{"compound": "bare copper(111)", "system": "bis(cyclopentadienyl)ruthenium adsorbed on a full inhibitor layer of acetylacetone (enol) (bound by Hacac → C5H7O2* + ½ H2; 2.7 per nm²), less one molecule per cell,, 1.48 nm² supercell", "method": "optB88-vdW//r²SCAN+rVV10", "remark": "not checked against measurements", "molecular ΔE_ads (negative for binding) [eV]": -1.12}
{"compound": "amorphous HfO₂ with 6.7 OH/nm²", "system": "dimethylbis(methylcyclopentadienyl)hafnium adsorbed on a full inhibitor layer of aniline (bound by aniline + OH* → C6H6N* + H2O; 4.2 per nm²), less one molecule per cell,, 1.19 nm² supercell", "method": "HSE06-D3(BJ)//r²SCAN+rVV10", "remark": "not checked against measurements; one patch of a glass that a learned potential made", "molecular ΔE_ads (negative for binding) [eV]": -0.90}